DFT results

1. F-covered AlN(0001) (3 F per 4 topmost Al), surface N atom (bonded to Al, and to C of the adsorbate; 0.2 Å below the adsorbate-free surface's top heavy atom) beside reacted CF2 (split into C (on Al and N) and 2 × F (on Al)), adsorption density 1.00 nm⁻²: r2SCAN+rVV10 (remark: the slab has an unscreened polarization field; other products may be lower) bond length N-Al 1.88 Å, bond length N-C (to the adsorbate) 1.16 Å
2. diamond-cubic germanium [Fd-3m, #227], Al-N pair (Al_Ge–N_Ge), C3v-symmetric defect of charge 0, computed at the measured unit-cell dimensions: r²SCAN bond length N-Al (at the defect, 64-site cell, one k-point) 2.011 Å, net spin moment 0 μB